{"compound": "non-crystalline In-Ga oxide of metal composition In:Ga = 1:1", "system": "O atom (bonded to 3 Ga at 1.84 to 2.07 Å), defect-free, quenched sample 1", "method": "r²SCAN", "remark": "such values missed their lab check; a learned potential made the glass", "¹⁷O quadrupole coupling C_Q (eQV_zz/h) [MHz]": 4.65, "electric field gradient asymmetry parameter": 0.18}
{"compound": "InGaZnO₄ with an amorphous structure", "system": "O atom (bonded to 2 In and 2 Ga; 3.82 Å from the defect) at interstitial H (charge +1; as a hydroxyl; nearest metals Zn at 2.2 Å, Zn at 2.4 Å, In at 2.5 Å, Ga at 2.7 Å and Ga at 2.8 Å)", "method": "LAK on r²SCAN geometries", "remark": "such values missed their lab check; a learned potential made the glass", "¹⁷O quadrupole coupling C_Q (eQV_zz/h) [MHz]": 1.57}
{"compound": "a-InGaZnO (In:Ga:Zn = 10:1:1)", "system": "O atom (bonded to 3 In and 1 Zn; 3.48 Å from the defect) at interstitial H (charge -1; as a hydroxyl; nearest metals In at 2.6 Å, In at 2.6 Å, In at 2.6 Å, In at 2.7 Å and In at 3.4 Å)", "method": "HSE06 on r²SCAN geometries", "remark": "such values missed their lab check; a learned potential made the glass; it may ionize in a larger cell; metals trap two of the electrons, and in HSE06 such forms are almost never as stable as charge +1", "¹⁷O quadrupole coupling C_Q (eQV_zz/h) [MHz]": 1.92}
{"compound": "non-crystalline In-Ga oxide of metal composition In:Ga = 1:5", "system": "O atom (bonded to 1 In and 2 Ga at 1.92 to 2.09 Å), defect-free, quenched sample 1", "method": "HSE06 on r²SCAN geometries", "remark": "such values missed their lab check; a learned potential made the glass", "¹⁷O quadrupole coupling C_Q (eQV_zz/h) [MHz]": 5.32}